DFT results

orthorhombic PdBa3P4 (Immm)
functional: r2SCAN+rVV10
interband contribution to ε_2 at 0.5 eV: 8.9
interband contribution to ε_2 at 0.75 eV: 4.2
interband contribution to ε_2 at 1 eV: 5.1
interband contribution to ε_2 at 1.25 eV: 13
interband contribution to ε_2 at 1.5 eV: 13
interband contribution to ε_2 at 2 eV: 5.5

Ca2CrO4(IO3)2·H2O (P21/c)
functional: DFT (r2SCAN)
cell volume per atom: 14 A^3/atom